Calculated properties

We ran LDA on ZrAgSi (zirconium silver silicide) (P-6m2) and found that its DOS within ~0.2 eV of E_F is 0.522 states/eV per atom and its mean magnitude of the group velocity on the Fermi surface is 2.736 10⁵ m/s.